Computed values

bilayer of H-WSeTe (Te-W-Se from the bottom) on H-WSeTe (Se-W-Te from the bottom) midway between AbA BcB and AbA CaC stacking, sites lettered from the bottom, anions in capitals | rev-vdW-DF2 (remark: not checked against measurements; sensitive to the choice of valence shells) | ΔE relative to AbA BcB stacking 17.16 meV per unit cell | vertical separation between the closest atomic planes of neighboring layers 3.687 angstrom
parallel bilayer of H-WTe2 in AbA AbA stacking, sites lettered from the bottom, anions in capitals | rev-vdW-DF2 (remark: not checked against measurements; sensitive to the choice of valence shells) | ΔE relative to AbA BcB stacking 89.13 meV per unit cell | vertical separation between the closest atomic planes of neighboring layers 4.175 angstrom
bilayer of WSSe (Se-W-S from the bottom) on WSSe (S-W-Se from the bottom) with its upper layer shifted 1/6 of the cell's long diagonal from AbA AbA stacking, at -2% biaxial strain, sites lettered from the bottom, anions in capitals, AbA BcB is at 1/3 | r2SCAN+rVV10 (remark: not checked against measurements) | ΔE relative to AbA BcB stacking 35.40 meV per unit cell | vertical separation between the closest atomic planes of neighboring layers 3.652 angstrom | change in electrostatic potential from the bottom vacuum to the top vacuum -4.8 mV